Simulation summary

compound; symmetry; system; functional; remark; result
Ga2ZnMgSr; I-4m2; -0.75% biaxial strain in the (110) plane; PBEsol; without LO-TO splitting; highest phonon wavenumber at q = 0 (without LO–TO splitting) 253 cm-1
RuAl2; Fddd; +0.5% biaxial strain in the (100) plane; HSEsol; -; atomic volume 14 Å³/atom
InGaAlPTe3; Cm; -; PBEsol; -; atomic volume 29 Å³/atom
Ag2CaGe2; I4/mmm; on the lattice of CaNi2Ge2; HISS; -; DOS within ~0.2 eV of E_F 0.198 states/eV per atom